At the PBEsol level, monoclinic Li2YAlSe2S2 in C2 shows a GH of 10.54 GPa, an E_VRH of 28.85 GPa, a Poisson's ratio from the Hill-averaged bulk and shear moduli of 0.368, a polycrystalline longitudinal sound velocity of 4.015 km s⁻¹ and a vt (polycrystal) of 1.834 km s⁻¹. According to PBEsol, rhombohedral CuSiSbS in R3m has a GH of 35.93 GPa, an E_VRH of 92.23 GPa, a c11 of 130.5 GPa, a c12 of 47.28 GPa and a c13 of 33.69 GPa.